Calculated properties

trigonal KNa3Te2O6 (space group P-3) by MACE-MPA-0 (machine-learned potential) (remark: doubtful: the cell and its end members may not have kept one structure) → formation energy referenced to the P-3 phases of K2TeO3 and Na2TeO3 19.87 meV per atom